{"formula": "1T-silicon ditelluride", "sg": "P-3m1", "xc": "r2SCAN+D4", "mass per unit volume [g/cm³]": 5.58, "decomposition energy ΔEd (compound minus competing phases) [meV per atom]": 131, "DOS(EF) [per eV per atom]": 0.49, "expt.": "SiTe2 (phase not stated): density 4.39 g/cm³"}
{"formula": "Mo3InN5", "sg": "P6_3/mmc", "xc": "r2SCAN meta-GGA", "mass per unit volume [g/cm³]": 7.90, "decomposition energy ΔEd (compound minus competing phases) [meV per atom]": 53, "atomisation energy per atom [eV per atom]": 5.21, "DOS(EF) [per eV per atom]": 0.19}